Calculated properties

Formula & Symmetry & Case & Functional & Remark & Result \\
\hline
ZrB2 & P6/mmm & C migration by the interstitial mechanism, on the way C takes a site of B and pushes that atom out, in the slowest direction, along [001] & r²SCAN + harmonic transition-state theory & not checked against measurements; most of the impurity would be trapped at vacancies, so a measured diffusivity would be lower & log₁₀[D(100 °C)/(m² s⁻¹)] -39.5; log₁₀[D(400 °C)/(m² s⁻¹)] -24.5; log₁₀[D(800 °C)/(m² s⁻¹)] -17.5; effective activation energy of diffusivity, −kB d(ln D)/d(1/T), at 400 °C 2.50 eV; log10 of the diffusion pre-exponential factor D0 (m²/s) at 400 °C -5.7 \\
single C atom inserted into amorphous Ru70Ta30 & - & mean across supercells, quantum tunneling not included & RPBE + harmonic transition-state theory on rescaled r²SCAN geometries and vibrations & not checked against measurements; for H in metallic glasses such barriers are mostly above the measured ones; a learned potential made the glass; may be off by several orders of magnitude & diffusion coefficient at 25 °C as log₁₀(D/(m²/s)) -26.6; diffusion coefficient at 100 °C as log₁₀(D/(m²/s)) -22.6; diffusion coefficient at 400 °C as log₁₀(D/(m²/s)) -15.5 \\
Ru2Al3 intermetallic & I4/mmm & Br_i diffusion, direction of minimum diffusion coefficient: [001] & r²SCAN + harmonic transition-state theory & not checked against measurements; the small cell strains the interstitial, raising its energy; the small cell strains the saddle, raising its energy; most of the impurity would be trapped at vacancies, so a measured diffusivity would be lower; reaching this path from the most stable site may cost more & log₁₀[D(100 °C)/(m² s⁻¹)] -48.7; log₁₀[D(400 °C)/(m² s⁻¹)] -29.5; log₁₀[D(800 °C)/(m² s⁻¹)] -20.6; effective activation energy of diffusivity, −kB d(ln D)/d(1/T), at 400 °C 3.18 eV; log10 of the diffusion pre-exponential factor D0 (m²/s) at 400 °C -5.6 \\
single Br atom inserted into amorphous Ta2N & - & mean across supercells, quantum tunneling not included & PBEsol + harmonic transition-state theory on rescaled r²SCAN geometries and vibrations & not checked against measurements; a cell of the glass isn't fully settled; the settled glass's own saddles weren't calculated, which makes the barrier unsure; a most stable site has a host atom moved to another place, and a lower one may have been missed; mostly host atoms move at a saddle, so the prefactor is poor; an unconverged hop may be higher; a site's energy may be too low, if the glass itself settled; for H in metallic glasses such barriers are mostly above the measured ones; a learned potential made the glass; may be off by several orders of magnitude & diffusion coefficient at 25 °C as log₁₀(D/(m²/s)) -73.7; diffusion coefficient at 100 °C as log₁₀(D/(m²/s)) -60.3; diffusion coefficient at 400 °C as log₁₀(D/(m²/s)) -36.6 \\
V2AlC (vanadium aluminum carbide) & P63/mmc & N_i diffusion, direction of minimum diffusion coefficient: [001] & PBEsol + harmonic transition-state theory on rescaled r²SCAN geometries and vibrations & not checked against measurements; one saddle of the network is mostly a move of host atoms, with an assumed prefactor; most of the impurity would be trapped at vacancies, so a measured diffusivity would be lower & log₁₀[D(100 °C)/(m² s⁻¹)] -55.7; log₁₀[D(400 °C)/(m² s⁻¹)] -33.2; log₁₀[D(800 °C)/(m² s⁻¹)] -22.9; effective activation energy of diffusivity, −kB d(ln D)/d(1/T), at 400 °C 3.73 eV; log10 of the diffusion pre-exponential factor D0 (m²/s) at 400 °C -5.3 \\
Mo3Si (molybdenum silicide) & Pm-3n & Br_i diffusion & RPBE + harmonic transition-state theory on rescaled r²SCAN geometries and vibrations & not checked against measurements; the small cell strains the interstitial, raising its energy; the small cell strains the saddle, raising its energy; most of the impurity would be trapped at vacancies, so a measured diffusivity would be lower & log₁₀[D(100 °C)/(m² s⁻¹)] -8.3; log₁₀[D(400 °C)/(m² s⁻¹)] -7.7; log₁₀[D(800 °C)/(m² s⁻¹)] -7.5; effective activation energy of diffusivity, −kB d(ln D)/d(1/T), at 400 °C 0.10 eV; log10 of the diffusion pre-exponential factor D0 (m²/s) at 400 °C -7.0 \\
WSi2 (tungsten silicide) & I4/mmm & He_i diffusion, direction of minimum diffusion coefficient: [001] & r²SCAN + harmonic transition-state theory & not checked against measurements; most of the impurity would be trapped at vacancies, so a measured diffusivity would be lower & log₁₀[D(100 °C)/(m² s⁻¹)] -24.9; log₁₀[D(400 °C)/(m² s⁻¹)] -16.1; log₁₀[D(800 °C)/(m² s⁻¹)] -12.1; effective activation energy of diffusivity, −kB d(ln D)/d(1/T), at 400 °C 1.45 eV; log10 of the diffusion pre-exponential factor D0 (m²/s) at 400 °C -5.3 \\
TiAlN2 & I41/amd & Ar migration by the interstitial mechanism, at rest Ar takes a site of N and pushes that atom out, in the fastest direction, within the (001) plane & PBEsol + harmonic transition-state theory on rescaled r²SCAN geometries and vibrations & not checked against measurements; the small cell strains the interstitial, raising its energy; the small cell strains the saddle, raising its energy; most of the impurity would be trapped at vacancies, so a measured diffusivity would be lower & log₁₀[D(100 °C)/(m² s⁻¹)] -43.0; log₁₀[D(400 °C)/(m² s⁻¹)] -26.8; log₁₀[D(800 °C)/(m² s⁻¹)] -19.3; effective activation energy of diffusivity, −kB d(ln D)/d(1/T), at 400 °C 2.70 eV; log10 of the diffusion pre-exponential factor D0 (m²/s) at 400 °C -6.6 \\
Ta5N6 (tantalum nitride) & P63/mcm & F_i diffusion, parallel to [001], where diffusion is fastest & PBEsol + harmonic transition-state theory on rescaled r²SCAN geometries and vibrations & not checked against measurements; the real crystal is probably full of vacancies, unlike this ideal one; one saddle of the network is mostly a move of host atoms, with an assumed prefactor; most of the impurity would be trapped at vacancies, so a measured diffusivity would be lower & log₁₀[D(100 °C)/(m² s⁻¹)] -39.4; log₁₀[D(400 °C)/(m² s⁻¹)] -24.9; log₁₀[D(800 °C)/(m² s⁻¹)] -18.2; effective activation energy of diffusivity, −kB d(ln D)/d(1/T), at 400 °C 2.41 eV; log10 of the diffusion pre-exponential factor D0 (m²/s) at 400 °C -6.9 \\
single N atom inserted into amorphous TaC & - & mean across supercells, quantum tunneling not included & r²SCAN + harmonic transition-state theory & not checked against measurements; the glass itself settled at a site, which makes this unsure; a cell of the glass isn't fully settled; the settled glass's own saddles weren't calculated, which makes the barrier unsure; a most stable site has a host atom moved to another place, and a lower one may have been missed; the chain of hops may not join up in DFT; a site's energy may be too low, if the glass itself settled; an unconverged hop may be higher; for H in metallic glasses such barriers are mostly above the measured ones; a learned potential made the glass; may be off by several orders of magnitude & diffusion coefficient at 25 °C as log₁₀(D/(m²/s)) -71.6; diffusion coefficient at 100 °C as log₁₀(D/(m²/s)) -58.6; diffusion coefficient at 400 °C as log₁₀(D/(m²/s)) -35.5 \\
CoSi2 (cobalt silicide) & Fm-3m & O_i diffusion & r²SCAN+rVV10 + harmonic transition-state theory on rescaled r²SCAN geometries and vibrations & not checked against measurements; one saddle of the network is mostly a move of host atoms, with an assumed prefactor; one hop wasn't confirmed by a DFT saddle, so a barrier may be higher & log₁₀[D(100 °C)/(m² s⁻¹)] -23.2; log₁₀[D(400 °C)/(m² s⁻¹)] -16.0; log₁₀[D(800 °C)/(m² s⁻¹)] -12.7; effective activation energy of diffusivity, −kB d(ln D)/d(1/T), at 400 °C 1.20 eV; log10 of the diffusion pre-exponential factor D0 (m²/s) at 400 °C -7.1 \\
Ni2Al3 intermetallic & P-3m1 & C_i diffusion, direction of maximum diffusivity, which lies in the (001) plane & r²SCAN+rVV10 + harmonic transition-state theory on rescaled r²SCAN geometries and vibrations & not checked against measurements & log₁₀[D(100 °C)/(m² s⁻¹)] -13.6; log₁₀[D(400 °C)/(m² s⁻¹)] -10.6; log₁₀[D(800 °C)/(m² s⁻¹)] -9.3; log10 of the diffusion pre-exponential factor D0 (m²/s) at 400 °C -7.0 \\
Zr & P63/mmc & B_i diffusion, direction of maximum diffusivity, which lies in the (001) plane & r²SCAN+rVV10 + harmonic transition-state theory on rescaled r²SCAN geometries and vibrations & the same calculation in r2SCAN missed its lab check on diffusivities & log₁₀[D(100 °C)/(m² s⁻¹)] -26.2; log₁₀[D(400 °C)/(m² s⁻¹)] -17.0; log₁₀[D(800 °C)/(m² s⁻¹)] -12.8; effective activation energy of diffusivity, −kB d(ln D)/d(1/T), at 400 °C 1.53 eV; log10 of the diffusion pre-exponential factor D0 (m²/s) at 400 °C -5.6 \\
Au & Fm-3m & N migration by the interstitial mechanism & PBEsol + harmonic transition-state theory on rescaled r²SCAN geometries and vibrations & the same calculation in r2SCAN missed its lab check on diffusivities & log₁₀[D(100 °C)/(m² s⁻¹)] -15.8; log₁₀[D(400 °C)/(m² s⁻¹)] -11.5; log₁₀[D(800 °C)/(m² s⁻¹)] -9.5; effective activation energy of diffusivity, −kB d(ln D)/d(1/T), at 400 °C 0.71 eV; log10 of the diffusion pre-exponential factor D0 (m²/s) at 400 °C -6.2 \\
Al & Fm-3m & He_i diffusion & r²SCAN + harmonic transition-state theory & not checked against measurements; rough, as the barrier is comparable to kT; most of the impurity would be trapped at vacancies, so a measured diffusivity would be lower & log₁₀[D(100 °C)/(m² s⁻¹)] -7.7; log₁₀[D(400 °C)/(m² s⁻¹)] -7.2; log₁₀[D(800 °C)/(m² s⁻¹)] -6.9; effective activation energy of diffusivity, −kB d(ln D)/d(1/T), at 400 °C 0.09 eV; log10 of the diffusion pre-exponential factor D0 (m²/s) at 400 °C -6.5 \\
RuO2 (ruthenium oxide) & P42/mnm & B_i diffusion, slowest diffusion direction, parallel to the (001) plane & r²SCAN + harmonic transition-state theory & not checked against measurements; run without spin, though r2SCAN would give the crystal moments & log₁₀[D(100 °C)/(m² s⁻¹)] -40.1; log₁₀[D(400 °C)/(m² s⁻¹)] -24.9; log₁₀[D(800 °C)/(m² s⁻¹)] -17.8; effective activation energy of diffusivity, −kB d(ln D)/d(1/T), at 400 °C 2.53 eV; log10 of the diffusion pre-exponential factor D0 (m²/s) at 400 °C -6.0 \\
IrSi (iridium silicide) & Pnma & F_i diffusion, resting configuration: F substituting for Si, displaced Si atom pushed off its site, minimum-diffusivity direction [001] & r²SCAN + harmonic transition-state theory & not checked against measurements; the barrier along one axis is at rougher settings; one hop wasn't confirmed by a DFT saddle, so a barrier may be higher; most of the impurity would be trapped at vacancies, so a measured diffusivity would be lower & log₁₀[D(100 °C)/(m² s⁻¹)] -24.3; log₁₀[D(400 °C)/(m² s⁻¹)] -16.2; log₁₀[D(800 °C)/(m² s⁻¹)] -12.5; effective activation energy of diffusivity, −kB d(ln D)/d(1/T), at 400 °C 1.35 eV; log10 of the diffusion pre-exponential factor D0 (m²/s) at 400 °C -6.1 \\
MoC & P-6m2 & F migration by the interstitial mechanism, on the way F takes a site of C and pushes that atom out, in the fastest direction, along [001] & r²SCAN+rVV10 + harmonic transition-state theory on rescaled r²SCAN geometries and vibrations & not checked against measurements; most of the impurity would be trapped at vacancies, so a measured diffusivity would be lower & log₁₀[D(100 °C)/(m² s⁻¹)] -42.2; log₁₀[D(400 °C)/(m² s⁻¹)] -26.2; log₁₀[D(800 °C)/(m² s⁻¹)] -18.8; effective activation energy of diffusivity, −kB d(ln D)/d(1/T), at 400 °C 2.64 eV; log10 of the diffusion pre-exponential factor D0 (m²/s) at 400 °C -6.4 \\
single C atom inserted into amorphous TaC & - & mean across supercells, quantum tunneling not included & r²SCAN + harmonic transition-state theory & not checked against measurements; the glass itself settled at a site, which makes this unsure; a cell of the glass isn't fully settled; the settled glass's own saddles weren't calculated, which makes the barrier unsure; a most stable site has a host atom moved to another place, and a lower one may have been missed; the chain of hops may not join up in DFT; exchange with the host's own atoms wasn't searched, and may be easier; for H in metallic glasses such barriers are mostly above the measured ones; a learned potential made the glass; may be off by several orders of magnitude & diffusion coefficient at 25 °C as log₁₀(D/(m²/s)) -61.7; diffusion coefficient at 100 °C as log₁₀(D/(m²/s)) -50.7; diffusion coefficient at 400 °C as log₁₀(D/(m²/s)) -31.1 \\
Ti2CN & I41/amd & Cl_i diffusion, Cl replacing C at rest, the C atom expelled, slowest in-plane direction of (001) & r²SCAN + harmonic transition-state theory & not checked against measurements; the lowest interstitial has a host atom off its site, which may take a high barrier to reach; in the undisturbed crystal it would dissolve less, bind to vacancies much more strongly and perhaps move faster; the small cell strains the interstitial, raising its energy; the small cell strains the saddle, raising its energy; a lower path may have been missed; most of the impurity would be trapped at vacancies, so a measured diffusivity would be lower; reaching this path from the most stable site may cost more & log₁₀[D(100 °C)/(m² s⁻¹)] -65.3; log₁₀[D(400 °C)/(m² s⁻¹)] -39.6; log₁₀[D(800 °C)/(m² s⁻¹)] -27.7; effective activation energy of diffusivity, −kB d(ln D)/d(1/T), at 400 °C 4.26 eV; log10 of the diffusion pre-exponential factor D0 (m²/s) at 400 °C -7.7 \\
NbC (niobium carbide) & Fm-3m & Cl_i diffusion, stable configuration: substitutional Cl on the C sublattice plus the ejected C atom & RPBE + harmonic transition-state theory on rescaled r²SCAN geometries and vibrations & not checked against measurements; the small cell strains the interstitial, raising its energy; the small cell strains the saddle, raising its energy; a lower path may have been missed; most of the impurity would be trapped at vacancies, so a measured diffusivity would be lower; reaching this path from the most stable site may cost more & log₁₀[D(100 °C)/(m² s⁻¹)] -61.3; log₁₀[D(400 °C)/(m² s⁻¹)] -37.5; log₁₀[D(800 °C)/(m² s⁻¹)] -26.5; effective activation energy of diffusivity, −kB d(ln D)/d(1/T), at 400 °C 3.94 eV; log10 of the diffusion pre-exponential factor D0 (m²/s) at 400 °C -8.0 \\
TaN & P-6m2 & Cl migration by the interstitial mechanism, at rest Cl takes a site of N and pushes that atom out, in the slowest direction, within the (001) plane & r²SCAN+rVV10 + harmonic transition-state theory on rescaled r²SCAN geometries and vibrations & not checked against measurements; the small cell strains the interstitial, raising its energy; the small cell strains the saddle, raising its energy; a lower path may have been missed; most of the impurity would be trapped at vacancies, so a measured diffusivity would be lower; reaching this path from the most stable site may cost more & log₁₀[D(100 °C)/(m² s⁻¹)] -68.5; log₁₀[D(400 °C)/(m² s⁻¹)] -40.9; log₁₀[D(800 °C)/(m² s⁻¹)] -28.1; effective activation energy of diffusivity, −kB d(ln D)/d(1/T), at 400 °C 4.58 eV; log10 of the diffusion pre-exponential factor D0 (m²/s) at 400 °C -6.6 \\
RhSi (rhodium silicide) & Pnma & Cl_i diffusion, resting configuration: Cl substituting for Si, displaced Si atom pushed off its site, minimum-diffusivity direction [100] & r²SCAN + harmonic transition-state theory & not checked against measurements; the small cell strains the saddle, raising its energy; the barrier for three-dimensional diffusion is at rougher settings; one hop wasn't confirmed by a DFT saddle, so a barrier may be higher; most of the impurity would be trapped at vacancies, so a measured diffusivity would be lower & log₁₀[D(100 °C)/(m² s⁻¹)] -27.2; log₁₀[D(400 °C)/(m² s⁻¹)] -18.1; log₁₀[D(800 °C)/(m² s⁻¹)] -13.9; effective activation energy of diffusivity, −kB d(ln D)/d(1/T), at 400 °C 1.51 eV; log10 of the diffusion pre-exponential factor D0 (m²/s) at 400 °C -6.8 \\
single H atom inserted into amorphous W2C & - & mean across supercells, quantum tunneling not included & PBEsol + harmonic transition-state theory on rescaled r²SCAN geometries and vibrations & not checked against measurements; for H in metallic glasses such barriers are mostly above the measured ones; a learned potential made the glass; may be off by several orders of magnitude & diffusion coefficient at 25 °C as log₁₀(D/(m²/s)) -22.3; diffusion coefficient at 100 °C as log₁₀(D/(m²/s)) -19.1; diffusion coefficient at 400 °C as log₁₀(D/(m²/s)) -13.4 \\
single B atom inserted into amorphous Ti42Si8N50 & - & mean across supercells, quantum tunneling not included & r²SCAN + harmonic transition-state theory & not checked against measurements; a most stable site has a host atom moved to another place, and a lower one may have been missed; mostly host atoms move at a saddle, so the prefactor is poor; the glass itself settled at a site, which makes this unsure; a cell of the glass isn't fully settled; the settled glass's own saddles weren't calculated, which makes the barrier unsure; an unconverged hop may be higher; for H in metallic glasses such barriers are mostly above the measured ones; a learned potential made the glass; may be off by several orders of magnitude & diffusion coefficient at 25 °C as log₁₀(D/(m²/s)) -60.0; diffusion coefficient at 100 °C as log₁₀(D/(m²/s)) -49.3; diffusion coefficient at 400 °C as log₁₀(D/(m²/s)) -30.3 \\
AuAl2 intermetallic & Fm-3m & He_i diffusion, pathway passes through substitutional He on the Al site, with the Al atom kicked out & PBEsol + harmonic transition-state theory on rescaled r²SCAN geometries and vibrations & not checked against measurements & log₁₀[D(100 °C)/(m² s⁻¹)] -37.0; log₁₀[D(400 °C)/(m² s⁻¹)] -22.9; log₁₀[D(800 °C)/(m² s⁻¹)] -16.3; effective activation energy of diffusivity, −kB d(ln D)/d(1/T), at 400 °C 2.36 eV; log10 of the diffusion pre-exponential factor D0 (m²/s) at 400 °C -5.2 \\
TiSi2 (titanium silicide) & Cmcm & B_i diffusion, via kick-out of Si by B, along the fastest diffusion direction, [001] & PBEsol + harmonic transition-state theory on rescaled r²SCAN geometries and vibrations & not checked against measurements; one hop wasn't confirmed by a DFT saddle, so a barrier may be higher; most of the impurity would be trapped at vacancies, so a measured diffusivity would be lower; reaching this path from the most stable site may cost more & log₁₀[D(100 °C)/(m² s⁻¹)] -23.7; log₁₀[D(400 °C)/(m² s⁻¹)] -15.8; log₁₀[D(800 °C)/(m² s⁻¹)] -12.1; effective activation energy of diffusivity, −kB d(ln D)/d(1/T), at 400 °C 1.31 eV; log10 of the diffusion pre-exponential factor D0 (m²/s) at 400 °C -6.0 \\
Pt & Fm-3m & He_i diffusion & r²SCAN + harmonic transition-state theory & not checked against measurements; run without spin, though r2SCAN would give the crystal moments; in at least one functional the barrier is too small to resolve; rough, as the barrier is comparable to kT; most of the impurity would be trapped at vacancies, so a measured diffusivity would be lower & log₁₀[D(100 °C)/(m² s⁻¹)] -7.0; log₁₀[D(400 °C)/(m² s⁻¹)] -6.9; log₁₀[D(800 °C)/(m² s⁻¹)] -6.9; effective activation energy of diffusivity, −kB d(ln D)/d(1/T), at 400 °C 0.01 eV; log10 of the diffusion pre-exponential factor D0 (m²/s) at 400 °C -6.9 \\
Ta2C (tantalum carbide) & P-3m1 & F_i diffusion, direction of maximum diffusivity, which lies in the (001) plane & PBEsol + harmonic transition-state theory on rescaled r²SCAN geometries and vibrations & not checked against measurements; one saddle of the network is mostly a move of host atoms, with an assumed prefactor & log₁₀[D(100 °C)/(m² s⁻¹)] -28.9; log₁₀[D(400 °C)/(m² s⁻¹)] -18.7; log₁₀[D(800 °C)/(m² s⁻¹)] -14.1; effective activation energy of diffusivity, −kB d(ln D)/d(1/T), at 400 °C 1.68 eV; log10 of the diffusion pre-exponential factor D0 (m²/s) at 400 °C -6.2 \\
Nb4N3 (niobium nitride) & I4/mmm & O_i diffusion, direction of highest diffusivity, parallel to the (001) plane, at equilibrium O replaces one N and pushes it off its site & r²SCAN + harmonic transition-state theory & not checked against measurements; the lowest interstitial has a host atom off its site, which may take a high barrier to reach; in the undisturbed crystal it would dissolve less, bind to vacancies more strongly and perhaps move faster; one saddle of the network is mostly a move of host atoms, with an assumed prefactor; a lower path may have been missed; reaching this path from the most stable site may cost more & log₁₀[D(100 °C)/(m² s⁻¹)] -51.6; log₁₀[D(400 °C)/(m² s⁻¹)] -31.5; log₁₀[D(800 °C)/(m² s⁻¹)] -22.2; effective activation energy of diffusivity, −kB d(ln D)/d(1/T), at 400 °C 3.34 eV; log10 of the diffusion pre-exponential factor D0 (m²/s) at 400 °C -6.5 \\
Ta2N & P-31m & Ar migration by the interstitial mechanism, in the slowest direction, along [001] & r²SCAN+rVV10 + harmonic transition-state theory on rescaled r²SCAN geometries and vibrations & not checked against measurements; the lowest interstitial has a host atom off its site, which may take a high barrier to reach; in the undisturbed crystal it would dissolve less, bind to vacancies more strongly and perhaps move faster; the small cell strains the saddle, raising its energy; most of the impurity would be trapped at vacancies, so a measured diffusivity would be lower & log₁₀[D(100 °C)/(m² s⁻¹)] -26.1; log₁₀[D(400 °C)/(m² s⁻¹)] -17.6; log₁₀[D(800 °C)/(m² s⁻¹)] -13.6; effective activation energy of diffusivity, −kB d(ln D)/d(1/T), at 400 °C 1.41 eV; log10 of the diffusion pre-exponential factor D0 (m²/s) at 400 °C -7.0 \\
MoSi2 (molybdenum silicide) & I4/mmm & B_i diffusion, parallel to [001], where diffusion is fastest & r²SCAN+rVV10 + harmonic transition-state theory on rescaled r²SCAN geometries and vibrations & not checked against measurements; most of the impurity would be trapped at vacancies, so a measured diffusivity would be lower & log₁₀[D(100 °C)/(m² s⁻¹)] -38.9; log₁₀[D(400 °C)/(m² s⁻¹)] -24.2; log₁₀[D(800 °C)/(m² s⁻¹)] -17.4; effective activation energy of diffusivity, −kB d(ln D)/d(1/T), at 400 °C 2.45 eV; log10 of the diffusion pre-exponential factor D0 (m²/s) at 400 °C -5.9 \\